Calculated properties

Co<sub>2</sub>NiAl (space group Fm-3m, #225), +0.8% uniaxial strain parallel to [111]
functional: GGA-PBEsol
lattice constant a: 5.594 Å
density: 7.724 g/cm³
mean distance to the nearest neighbour: 2.417 Å
shortest distance from Co to its first shell of neighbours: 2.417 Å
longest distance from Co to its first shell of neighbours: 2.438 Å
mean transverse strain: -0.133 %

Cs<sub>3</sub>MoO<sub>3</sub>F<sub>3</sub> (space group R3, #146)
functional: HSE
lattice constant a: 6.780 Å
lattice constant c: 16.56 Å
density: 4.532 g/cm³
mean distance to the nearest neighbour: 2.233 Å